TiAl3-type TaPd3, rhodium incorporated on the tantalum sublattice (RhTa), 1 in 9
functional: optB86b-vdW
density of states within about 0.4 eV of the Fermi energy: 0.490 states/eV per atom

(110) MgNi2Al surface in P4/mmm, No. 123, 8.1 Å film
functional: GGA-PBEsol
density of states within about 0.2 eV of the Fermi energy: 0.595 states/eV per atom

Fe3Ni4Pd in Cmmm
functional: LAK
density of states within about 0.4 eV of the Fermi energy: 0.541 states/eV per atom
near-EF spin polarization: -55.69 %
highest spin moment of any atom: 3.161 μB

Hf4SnC2As in P-6m2, No. 187, neutral vacancy on the carbon sublattice (VC), 32-atom cell, from the pure elements
functional: PET-MAD-S 1.6 (machine-learned potential)
formation energy: 3.42 eV

Mg2Co3CuO6 in Pm, No. 6
functional: r²SCAN
remark: not the ground state
mean Cu–neighbor distance (4 nearest neighbors): 2.042 Å
mean Co–neighbor distance (4 nearest neighbors): 2.087 Å

Mg2Ga2Al3 in C2/m, No. 12, indium incorporated on the gallium sublattice (InGa), 1 in 8
functional: DFT-LDA
density of states within about 0.4 eV of the Fermi energy: 0.318 states/eV per atom

beta-OsP4 in P-1, S substituting for P (site 4 of 6), 1 in 36
functional: r²SCAN
a-axis lattice constant: 4.740 Å
lattice constant b: 7.164 Å
c-axis length: 7.608 Å
average bond length at the dopant site (4 nearest neighbors): 2.364 Å
relative variation of the volume per atom: 0.334 %

CaRhGa3 in I4mm, No. 107, neutral gallium-on-rhodium antisite (GaRh), 25-atom cell, from the pure elements
functional: HSE
remark: doubtful: it includes the strain energy of another functional's geometry
formation energy: 1.00 eV